Computed values

| Formula | Space group | Case | Method | Remark | Closest lanthanum–oxygen distance, charge state +2 [angstrom] | Distance of the La atom from the lattice site, charge +2 [angstrom] |
|---|---|---|---|---|---|---|
| bixbyite In2O3 | Ia-3 | La dopant on an In site (La_In), substitutional on Wyckoff letter d (multiplicity 24), surrounded by 6 oxygen atoms averaging 2.19 Å away | DD-RSH-CAM | this charge state isn't settled | 2.30 | 0.17 |